Calculated properties

compound; space group; theory; theoretical E_g [eV]
In2SeS; P-6m2; GW (G0W0 from PBE); 1.11
Hf3S2Se2Te2; C2/m; rev-vdW-DF2; 0.00